formula & symmetry & theory & result \\
\hline
AgGa$_2$La$_2$ & C2/m & r2SCAN & orbital-resolved DOS at E$_F$ for La 5d (eV⁻¹ per La atom) 0.84; orbital-resolved DOS at E$_F$ for La 4f (eV⁻¹ per La atom) 0.097; orbital-resolved DOS at E$_F$ for Ag 4d (eV⁻¹ per Ag atom) 0.066; orbital-resolved DOS at E$_F$ for Ga 4s (eV⁻¹ per Ga atom) 0.016; orbital-resolved DOS at E$_F$ for Ga 4p (eV⁻¹ per Ga atom) 0.61 \\
Cs2YUSe4 & P2/m & r2SCAN+rVV10 & magnetization M 0.4 μB/atom \\